Computed values

Formula	Space group	Case	Functional	Remark	Result	experimental value
(100) PdNiInSb surface	Pmn21, orthorhombic	7.3 Å thick layer	optB88-vdW	-	DOS within ~0.2 eV of E_F 0.444 states/eV per atom	-
(110) SnSeS surface	Imma, orthorhombic	5.3 Å thick layer	revPBE+D3(BJ)	-	EA 4.41 eV	-
InGaMgO4	R3m	-	HSE06	-	calculated bandgap energy 3.71 eV	-
alpha-FeSO4	-	-	revTPSS	-	largest local magnetic moment (spin contribution) 3.621 μ_B	ordered moment 4.1 μB (CrVO4 type, for Fe)
CoNi2Si6	P-3m1, trigonal	-	GGA-PBE	-	formation enthalpy -0.41 eV per atom	-
PdPt3S4	Fmmm, orthorhombic	-	PET-OMat-S (machine-learned potential)	-	polycrystalline shear wave velocity 1.850 km/s; Debye temperature Θ_D from the average sound velocity 232.3 K	-
InGa2Al3As6	Pm, monoclinic	point defect Zn_Ga (site 1 of 2), 1/4 substitution	RPBE+D3	doubtful: it includes the strain energy of another functional's geometry	substitutional energy 0.74 eV	-
ordered Ge0.5SiSn0.5C	P3m1, trigonal	point defect Ga_Ge, 1/4 substitution	GGA-PBE	-	lattice constant a 3.504 angstrom; cell length c 8.889 angstrom; doped-site bond distance d_avg, averaged over the 3 nearest neighbours 2.314 angstrom; relative change in mean atomic volume -0.257 %	-
FeNiB2	Pmc21, orthorhombic	-	PET-OMat-S (machine-learned potential)	-	cell volume per atom 7.9 Å³/atom	-
(001) α-cristobalite SiO2 surface	P41212, tetragonal	8.6 Å thick layer	HSE06	-	ionization potential 9.15 eV	SiO2 (amorphous): ionisation energy 9.4 eV
(100) CuBiOTe surface	P4/nmm, tetragonal	8.0 Å thick layer	GGA-PBEsol	-	specific surface energy 0.41 J/m^2	-
(11-20) ordered InP0.6As0.4 surface	R3m, rhombohedral	8.4 Å thick layer	GGA-PBEsol	-	mean NN distance 2.553 angstrom; slab thickness d between the centres of the outermost atoms 7.109 angstrom; minimum nearest-neighbour distance 2.514 angstrom	-